Calculated properties

selenium dioxide (SeO2) (Ama2) | GGA-PBEsol (remark: without LO-TO splitting) | highest zone-center phonon frequency 897 cm⁻¹
PdNi2Al (P4/mmm), at 5 GPa | GGA-PBEsol (remark: without LO-TO splitting) | highest zone-center phonon frequency 327 cm⁻¹